{"formula": "thermal ALD of Ru on Ru(10-11) from RuO4, then HCOOH", "case": "doses: 10 Pa for 2 s then 100 Pa for 10 s, with 5 s purges", "xc": "a mean-field microkinetic model on rev-vdW-DF2 (worse than guessing on published processes)", "remark": "this model missed its lab check; self-limited growth", "net growth per cycle (GPC) of Ru at 300 °C [atoms/nm²]": 2.1}